ωB97X-D3(BJ) gives an intermediate of the gas-phase ligand exchange Ru(EtCp)(dmpd) + AlCl3 → Ru(EtCp)Cl + Al(dmpd)Cl2 (singlet, with both the old and the new bonds; dmpd: 2,4-dimethylpentadienyl) a Al-C distance (bond that the reaction forms) of 1.97 Å and a Al-C Mayer bond order (bond that the reaction forms) of 0.95.